Computed values

crystal  case  functional  remark  electric quadrupole coupling constant C_Q of the ²H nucleus [MHz]  asymmetry parameter of the nuclear quadrupole interaction
InGaZnO<sub>4</sub> quenched into the amorphous state at 270 K ps⁻¹  H atom (of a hydroxyl; nearest O at 0.971 and 2.07 Å; its O has Zn at 2.08 Å (which has 4 O), In at 2.22 Å (6 O), In at 2.25 Å (6 O)) at interstitial H (charge +1; as a hydroxyl; nearest metals In at 2.7 Å, Zn at 2.8 Å, In at 2.8 Å, In at 3.1 Å and In at 3.1 Å)  HSE06 on r²SCAN geometries  such values missed their lab check, which had only other elements; a learned potential made the glass; includes a lasting rearrangement of the glass  0.280  0.01